{"formula": "MoPt2-type Pt2V", "xc": "DFT-r2SCAN", "magnetization M [μB per atom]": 0.00}
{"formula": "Ta2Sn2O7", "sg": "I41md", "xc": "DFT-r2SCAN", "magnetization M [μB per atom]": 0.00}